Within DFT-r2SCAN, a Co-for-Si substitution (Co_Si) in 3C-silicon carbide (M_tot = 1 μ_B at q = 0, M_tot = 2 μ_B at q = -1, metastable state at q = -1) (remark: such values missed their lab check) is found to have a lattice relaxation energy in charge state 0, starting from the relaxed structure of charge state -1 of 0.31 eV, a S (q = 0, from the q = -1 geometry) of 5.7, a ħω_eff, charge state q = 0, along the 0/-1 configuration coordinate of 46 meV, a lattice relaxation energy in charge state -1, starting from the relaxed structure of charge state 0 of 0.32 eV, a S (q = -1, from the q = 0 geometry) of 5.4 and a ħω_eff, charge state q = -1, along the 0/-1 configuration coordinate of 50 meV.
Within DFT-r2SCAN, Zr on Si's site next to interstitial O in α-quartz SiO2 (P3221) (net spin 0 μB at charge 0 and 1 μB at charge -1) (remark: a lower electronic state was found; from an extrapolated curve; such values missed their lab check) is found to have a lattice relaxation energy in charge state -1, starting from the relaxed structure of charge state 0 of 4.52 eV and a S (q = -1, from the q = 0 geometry) of 92.
A vacant Y site (Vac_Y) in cubic yttrium oxide (Ia-3) (Y sublattice position coordinated by 6 O atoms, mean separation 2.28 Å, total spin magnetization 3 μB (charge state +2), 2 μB (charge state +1)) was studied in DFT-HSE06 (remark: the spin is unsure; such values missed their lab check), where its lattice relaxation energy in charge state +2, starting from the relaxed structure of charge state +1 equals 1.06 eV, its S (q = +2, from the q = +1 geometry) equals 27, its ħω_eff, charge state q = +2, along the +2/+1 configuration coordinate equals 33 meV, its lattice relaxation energy in charge state +1, starting from the relaxed structure of charge state +2 equals 1.21 eV, its S (q = +1, from the q = +2 geometry) equals 29 and its ħω_eff, charge state q = +1, along the +2/+1 configuration coordinate equals 36 meV.
Within HISS, a vacant Ti site (Vac_Ti) in tetragonal strontium titanate (I4/mcm) (M_tot = 1 μ_B at q = -1, M_tot = 0 μ_B at q = -2, metastable state at q = -2) (remark: one charge is never the lowest (negative U); depends on the cell's size; may include a distortion of the host itself; such values missed their lab check) is found to have a lattice relaxation energy in charge state -1, starting from the relaxed structure of charge state -2 of 1.55 eV, a S (q = -1, from the q = -2 geometry) of 37, a ħω_eff, charge state q = -1, along the -1/-2 configuration coordinate of 37 meV, a lattice relaxation energy in charge state -2, starting from the relaxed structure of charge state -1 of 1.61 eV, a S (q = -2, from the q = -1 geometry) of 38 and a ħω_eff, charge state q = -2, along the -1/-2 configuration coordinate of 37 meV.
The Mn-vacancy pair (Mn_Ga–Vac_N) in wurtzite gallium nitride (net magnetization 3 μB (q = +2), 4 μB (q = +1)) was studied in DFT-HSE06 (remark: such values missed their lab check), where its lattice relaxation energy in charge state +2, starting from the relaxed structure of charge state +1 equals 0.65 eV, its S (q = +2, from the q = +1 geometry) equals 16, its ħω_eff, charge state q = +2, along the +2/+1 configuration coordinate equals 34 meV, its lattice relaxation energy in charge state +1, starting from the relaxed structure of charge state +2 equals 0.76 eV, its S (q = +1, from the q = +2 geometry) equals 19 and its ħω_eff, charge state q = +1, along the +2/+1 configuration coordinate equals 35 meV.
Within DD-r2SCAN, a vanadium-for-Al substitution in cubic aluminum arsenide (net magnetization 2 μB (q = 0), 3 μB (q = -1)) (remark: such values missed their lab check) is found to have a lattice relaxation energy in charge state 0, starting from the relaxed structure of charge state -1 of 0.22 eV, a S (q = 0, from the q = -1 geometry) of 11, a ħω_eff, charge state q = 0, along the 0/-1 configuration coordinate of 18 meV, a lattice relaxation energy in charge state -1, starting from the relaxed structure of charge state 0 of 0.20 eV, a S (q = -1, from the q = 0 geometry) of 11 and a ħω_eff, charge state q = -1, along the 0/-1 configuration coordinate of 17 meV.
Within HISS, Ni on La's site in hexagonal La2O3 (P-3m1) (net spin 5 μB at charge +2 and 4 μB at charge +1) (remark: the same atoms are lower as another defect; the spin is unsure; such values missed their lab check) is found to have a lattice relaxation energy in charge state +2, starting from the relaxed structure of charge state +1 of 1.13 eV, a S (q = +2, from the q = +1 geometry) of 42, a ħω_eff, charge state q = +2, along the +2/+1 configuration coordinate of 22 meV, a lattice relaxation energy in charge state +1, starting from the relaxed structure of charge state +2 of 1.25 eV, a S (q = +1, from the q = +2 geometry) of 43 and a ħω_eff, charge state q = +1, along the +2/+1 configuration coordinate of 25 meV.
C on O's site in HfO2 (Pca21) (on the O site with 4 Hf neighbours at a mean 2.18 Å, net spin 0 μB at charge +2 and 1 μB at charge +1, in a metastable form at charge +2) was studied in HISS (remark: such values missed their lab check), where its lattice relaxation energy in charge state +2, starting from the relaxed structure of charge state +1 equals 1.51 eV, its S (q = +2, from the q = +1 geometry) equals 47, its ħω_eff, charge state q = +2, along the +2/+1 configuration coordinate equals 28 meV, its lattice relaxation energy in charge state +1, starting from the relaxed structure of charge state +2 equals 1.56 eV, its S (q = +1, from the q = +2 geometry) equals 46 and its ħω_eff, charge state q = +1, along the +2/+1 configuration coordinate equals 30 meV.
Cu on B's site in cubic BAs (F-43m) (net spin 2 μB at charge 0 and 1 μB at charge -1) was studied in DFT-HSE06 (remark: the spin is unsure; such values missed their lab check), where its lattice relaxation energy in charge state 0, starting from the relaxed structure of charge state -1 equals 0.09 eV, its S (q = 0, from the q = -1 geometry) equals 4.0, its ħω_eff, charge state q = 0, along the 0/-1 configuration coordinate equals 23 meV, its lattice relaxation energy in charge state -1, starting from the relaxed structure of charge state 0 equals 0.11 eV, its S (q = -1, from the q = 0 geometry) equals 4.9 and its ħω_eff, charge state q = -1, along the 0/-1 configuration coordinate equals 23 meV.
Within HISS, a Be-for-Zr substitution (Be_Zr) in m-zirconia (M_tot = 0 μ_B at q = 0, M_tot = 1 μ_B at q = -1, metastable state at q = -1) (remark: it has rearranged away from the named sites; the same atoms are lower as another defect; a lower electronic state was found; one charge is never the lowest (negative U); from an extrapolated curve; such values missed their lab check) is found to have a lattice relaxation energy in charge state -1, starting from the relaxed structure of charge state 0 of 4.48 eV.
A Zn-for-In substitution (Zn_In) in bixbyite indium oxide (In sublattice position coordinated by 6 O atoms, mean separation 2.19 Å, total spin magnetization 2 μB (charge state +1), 1 μB (charge state 0)) was studied in DD-r2SCAN (remark: the same atoms are lower as another defect; such values missed their lab check), where its lattice relaxation energy in charge state +1, starting from the relaxed structure of charge state 0 equals 0.87 eV, its S (q = +1, from the q = 0 geometry) equals 28, its ħω_eff, charge state q = +1, along the +1/0 configuration coordinate equals 26 meV, its lattice relaxation energy in charge state 0, starting from the relaxed structure of charge state +1 equals 1.26 eV, its S (q = 0, from the q = +1 geometry) equals 38 and its ħω_eff, charge state q = 0, along the +1/0 configuration coordinate equals 30 meV.
Within DFT-HSE06, Sc on C's site in C (Fd-3m) (net spin 1 μB at charge 0 and 0 μB at charge -1) (remark: such values missed their lab check) is found to have a lattice relaxation energy in charge state 0, starting from the relaxed structure of charge state -1 of 0.50 eV, a S (q = 0, from the q = -1 geometry) of 15, a ħω_eff, charge state q = 0, along the 0/-1 configuration coordinate of 35 meV, a lattice relaxation energy in charge state -1, starting from the relaxed structure of charge state 0 of 0.41 eV, a S (q = -1, from the q = 0 geometry) of 18 and a ħω_eff, charge state q = -1, along the 0/-1 configuration coordinate of 23 meV.
Within DFT-HSE06, N on O's site next to a vacancy of O in alpha-Al2O3 (R-3c) (net spin 0 μB at charge +1 and 1 μB at charge 0) (remark: such values missed their lab check) is found to have a lattice relaxation energy in charge state +1, starting from the relaxed structure of charge state 0 of 1.50 eV, a S (q = +1, from the q = 0 geometry) of 25, a ħω_eff, charge state q = +1, along the +1/0 configuration coordinate of 52 meV, a lattice relaxation energy in charge state 0, starting from the relaxed structure of charge state +1 of 1.52 eV, a S (q = 0, from the q = +1 geometry) of 25 and a ħω_eff, charge state q = 0, along the +1/0 configuration coordinate of 52 meV.
Fe on Ti's site in anatase TiO2 (I41/amd) (net spin 5 μB at charge -1 and 4 μB at charge -2) was studied in DD-r2SCAN (remark: such values missed their lab check), where its lattice relaxation energy in charge state -1, starting from the relaxed structure of charge state -2 equals 0.65 eV, its S (q = -1, from the q = -2 geometry) equals 8.4, its ħω_eff, charge state q = -1, along the -1/-2 configuration coordinate equals 68 meV and its ħω_eff, charge state q = -2, along the -1/-2 configuration coordinate equals 57 meV.
A Re-for-Al substitution (Re_Al) in wurtzite aluminum nitride (P6₃mc) (M_tot = 4 μ_B at q = 0, M_tot = 5 μ_B at q = -1, metastable state at q = 0) was studied in DFT-r2SCAN (remark: such values missed their lab check), where its lattice relaxation energy in charge state 0, starting from the relaxed structure of charge state -1 equals 0.91 eV, its S (q = 0, from the q = -1 geometry) equals 36, its ħω_eff, charge state q = 0, along the 0/-1 configuration coordinate equals 21 meV, its lattice relaxation energy in charge state -1, starting from the relaxed structure of charge state 0 equals 0.90 eV, its S (q = -1, from the q = 0 geometry) equals 34 and its ħω_eff, charge state q = -1, along the 0/-1 configuration coordinate equals 22 meV.
Within HISS, a vanadium-for-Hf substitution in HfSiO₄ (hafnium silicate) (I4₁/amd) (net magnetization 1 μB (q = 0), 2 μB (q = -1)) (remark: such values missed their lab check) is found to have a lattice relaxation energy in charge state 0, starting from the relaxed structure of charge state -1 of 1.19 eV, a S (q = 0, from the q = -1 geometry) of 25, a ħω_eff, charge state q = 0, along the 0/-1 configuration coordinate of 41 meV, a lattice relaxation energy in charge state -1, starting from the relaxed structure of charge state 0 of 1.43 eV, a S (q = -1, from the q = 0 geometry) of 34 and a ħω_eff, charge state q = -1, along the 0/-1 configuration coordinate of 36 meV.
The N-vacancy pair (N_O–Vac_Zn) in wurtzite zinc oxide (P6₃mc) (M_tot = 0 μ_B at q = +3, M_tot = 1 μ_B at q = +2, metastable state at q = +2) was studied in HISS (remark: it has rearranged away from the named sites; the same atoms are lower as another defect; one charge is never the lowest (negative U); from an extrapolated curve; such values missed their lab check), where its lattice relaxation energy in charge state +2, starting from the relaxed structure of charge state +3 equals 1.73 eV and its S (q = +2, from the q = +3 geometry) equals 51.
An Ir-for-Ga substitution (Ir_Ga) in 3C-gallium phosphide (net magnetization 1 μB (q = +1), 0 μB (q = 0)) was studied in DD-r2SCAN (remark: the spin is unsure; a lower electronic state was found; such values missed their lab check), where its lattice relaxation energy in charge state +1, starting from the relaxed structure of charge state 0 equals 0.25 eV, its S (q = +1, from the q = 0 geometry) equals 23, its ħω_eff, charge state q = +1, along the +1/0 configuration coordinate equals 10 meV, its lattice relaxation energy in charge state 0, starting from the relaxed structure of charge state +1 equals 0.24 eV, its S (q = 0, from the q = +1 geometry) equals 16 and its ħω_eff, charge state q = 0, along the +1/0 configuration coordinate equals 14 meV.
An Ir-for-Ga substitution (Ir_Ga) in zincblende gallium arsenide (F-43m) (net magnetization 1 μB (q = +1), 2 μB (q = 0)) was studied in DFT-r2SCAN (remark: the spin is unsure; such values missed their lab check), where its lattice relaxation energy in charge state +1, starting from the relaxed structure of charge state 0 equals 0.11 eV, its S (q = +1, from the q = 0 geometry) equals 8.1, its ħω_eff, charge state q = +1, along the +1/0 configuration coordinate equals 13 meV, its lattice relaxation energy in charge state 0, starting from the relaxed structure of charge state +1 equals 0.12 eV, its S (q = 0, from the q = +1 geometry) equals 8.2 and its ħω_eff, charge state q = 0, along the +1/0 configuration coordinate equals 13 meV.
A Zr-for-Sc substitution (Zr_Sc) in cubic scandium oxide (Ia-3) (Sc sublattice position coordinated by 6 O atoms, mean separation 2.12 Å, total spin magnetization 0 μB (charge state +1), 1 μB (charge state 0)) was studied in DFT-HSE06 (remark: one charge is never the lowest (negative U); from an extrapolated curve; such values missed their lab check), where its lattice relaxation energy in charge state 0, starting from the relaxed structure of charge state +1 equals 1.20 eV and its S (q = 0, from the q = +1 geometry) equals 27.
The Al-Te pair (Al_Si–Te_Si) in diamond cubic silicon (net magnetization 0 μB (q = +1), 1 μB (q = 0)) was studied in DFT-r2SCAN (remark: depends on the cell's size; such values missed their lab check), where its lattice relaxation energy in charge state +1, starting from the relaxed structure of charge state 0 equals 0.02 eV, its S (q = +1, from the q = 0 geometry) equals 1.3, its ħω_eff, charge state q = +1, along the +1/0 configuration coordinate equals 19 meV, its lattice relaxation energy in charge state 0, starting from the relaxed structure of charge state +1 equals 0.02 eV, its S (q = 0, from the q = +1 geometry) equals 1.2 and its ħω_eff, charge state q = 0, along the +1/0 configuration coordinate equals 17 meV.
An O antisite on the N site (O_N) in sinoite (disilicon dinitride oxide) (M_tot = 0 μ_B at q = -1, M_tot = 1 μ_B at q = -2, metastable state at q = -1) was studied in DFT-r2SCAN (remark: one charge is never the lowest (negative U); from an extrapolated curve; such values missed their lab check), where its lattice relaxation energy in charge state -2, starting from the relaxed structure of charge state -1 equals 2.03 eV and its S (q = -2, from the q = -1 geometry) equals 59.
A Ni-for-B substitution (Ni_B) in c-boron nitride (net magnetization 2 μB (q = +1), 3 μB (q = 0)) was studied in HISS (remark: such values missed their lab check), where its lattice relaxation energy in charge state +1, starting from the relaxed structure of charge state 0 equals 0.38 eV, its S (q = +1, from the q = 0 geometry) equals 3.7, its ħω_eff, charge state q = +1, along the +1/0 configuration coordinate equals 81 meV, its lattice relaxation energy in charge state 0, starting from the relaxed structure of charge state +1 equals 0.41 eV, its S (q = 0, from the q = +1 geometry) equals 3.9 and its ħω_eff, charge state q = 0, along the +1/0 configuration coordinate equals 88 meV.
Within DFT-r2SCAN, a Fe-for-Sn substitution (Fe_Sn) in tetragonal rutile tin dioxide (net magnetization 3 μB (q = +1), 4 μB (q = 0)) (remark: a lower electronic state was found; such values missed their lab check) is found to have a lattice relaxation energy in charge state +1, starting from the relaxed structure of charge state 0 of 0.74 eV, a S (q = +1, from the q = 0 geometry) of 14, a ħω_eff, charge state q = +1, along the +1/0 configuration coordinate of 46 meV, a lattice relaxation energy in charge state 0, starting from the relaxed structure of charge state +1 of 0.84 eV, a S (q = 0, from the q = +1 geometry) of 15 and a ħω_eff, charge state q = 0, along the +1/0 configuration coordinate of 49 meV.